DFT results

At the r²SCAN+U level, MgTiMo(PO4)3 (R3c) shows a ΔE_f of -2.67 eV/atom.
According to HSEsol, AgPb7Sn8Te16 (P1) has a ΔE_f of -0.32 eV/atom.
According to HSE06+D3, Al4SnSb2Te (I-42m) has a ΔE_f of -0.14 eV/atom.
According to r²SCAN, monoclinic bismuth scandate has a ΔE_f of -2.54 eV/atom.
According to r²SCAN, bowieite (rhodium sesquisulfide) has a ΔE_f of -0.63 eV/atom. Experimentally, it has a formation enthalpy of -262.8 kJ/mol (298 K).
According to r²SCAN, BiSc6S4 (Cmcm) has a ΔE_f of -1.71 eV/atom.
According to r²SCAN, ScHfSb (P4/nmm) has a ΔE_f of -0.76 eV/atom.
At the r²SCAN level, RuRh4 (R-3m) shows a ΔE_f of 0.01 eV/atom.
At the r²SCAN level, Mg3TaIr4 (Im-3m) shows a ΔE_f of -0.57 eV/atom.
According to r²SCANh, CaAg8Zn15Ga8S32 (I-4) has a ΔE_f of -0.87 eV/atom.
According to r²SCAN, Zr3Ir (I-42m) has a ΔE_f of -0.57 eV/atom.
At the r²SCAN level, Ti7Nb8FeC16 (P-1) (no spin) shows a ΔE_f of -0.70 eV/atom.
According to r²SCAN+rVV10, PdInSb (P42/mmc) has a ΔE_f of -0.39 eV/atom.
At the r²SCAN level, Ti3Re2Pt (P4/mmm) shows a ΔE_f of -0.71 eV/atom.
According to r²SCANh, BaSr7Ta16O48 (Cm) has a ΔE_f of -3.30 eV/atom.
At the r²SCAN+rVV10 level, La2SnSb (Cmcm) shows a ΔE_f of -1.22 eV/atom.
At the r²SCAN level, Cu8N (Fm-3m) shows a ΔE_f of 0.20 eV/atom.
At the PBEsol level, La36W5SbO72 (P-1) shows a ΔE_f of -3.26 eV/atom.
At the r²SCAN level, Ti2Mn4Al3 (P-3m1) shows a ΔE_f of -0.31 eV/atom.
According to r²SCAN+rVV10, ordered Cd0.25Zn0.75Te (P-43m) has a ΔE_f of -0.52 eV/atom.
At the r²SCAN+rVV10 level, Rb2TeCl4 (I4/mmm) shows a ΔE_f of -1.61 eV/atom.
At the r²SCAN+rVV10 level, ordered Mg0.2Hg0.8O (P3m1) shows a ΔE_f of -0.76 eV/atom.
According to r²SCAN+rVV10, YAg3P2S8 (C2/c) has a ΔE_f of -0.68 eV/atom.
At the r²SCAN+rVV10 level, CaZnSe2 (P-4m2) shows a ΔE_f of -1.32 eV/atom.